Calculated properties

| Crystal | System | Theory | Remark | Result |
|---|---|---|---|---|
| wurtzite CoO(0001) with 5.7 bridging OH per nm² (a model of cobalt's native oxide), carrying the product of MoOF4 → MoOF3* + F* | H2 adsorbed, 1.40 nm² cell | transition-state theory on HSE06-D3(BJ)//r²SCAN+rVV10 | not checked against measurements; the precursor's own reaction is doubtful | Arrhenius parameter Ea of molecular desorption at 250 °C 0.02 eV; lg(k_des/s⁻¹), molecular desorption, T = 150 °C 12.6; lg(k_des/s⁻¹), molecular desorption, T = 250 °C 12.7; lg(k_des/s⁻¹), molecular desorption, T = 350 °C 12.7; lg(k_des/s⁻¹), molecular desorption, T = 450 °C 12.7 |
| bare W(110) | SiH3(NSi2H6) adsorbed on a full inhibitor layer of aniline (bound by aniline → C6H6N* + ½ H2; 2.7 per nm²), 1.48 nm² cell | transition-state theory on rev-vdW-DF2//r²SCAN+rVV10 | not checked against measurements; it binds more strongly between the inhibitors; with estimated vibrations | Arrhenius parameter Ea of molecular desorption at 250 °C 0.49 eV; lg(k_des/s⁻¹), molecular desorption, T = 150 °C 10.2; lg(k_des/s⁻¹), molecular desorption, T = 250 °C 11.3; lg(k_des/s⁻¹), molecular desorption, T = 350 °C 12.1 |
| clean Ru(0001) surface | bis(cyclopentadienyl)dimethylhafnium adsorbed on a full inhibitor layer of butanal (bound by butanal → C4H7O* + ½ H2; 3.8 per nm²), 1.57 nm² cell | transition-state theory on rev-vdW-DF2//r²SCAN+rVV10 | not checked against measurements; with estimated vibrations | Arrhenius parameter Ea of molecular desorption at 250 °C 0.50 eV; lg(k_des/s⁻¹), molecular desorption, T = 150 °C 11.8; lg(k_des/s⁻¹), molecular desorption, T = 250 °C 13.0 |
| dehydrated surface of amorphous SiO2 bearing strained, exposed Si centers and 1.4 free OH groups per square nanometer | bis(ethylbenzene)molybdenum adsorbed, 1.45 nm² cell | transition-state theory on HSE06-D3(BJ)//r²SCAN+rVV10 | not checked against measurements; one patch of a glass that a learned potential made; the slab has a lower form | Arrhenius parameter Ea of molecular desorption at 250 °C 0.96 eV; lg(k_des/s⁻¹), molecular desorption, T = 150 °C 7.5; lg(k_des/s⁻¹), molecular desorption, T = 250 °C 9.7; lg(k_des/s⁻¹), molecular desorption, T = 350 °C 11.2; lg(k_des/s⁻¹), molecular desorption, T = 450 °C 12.3 |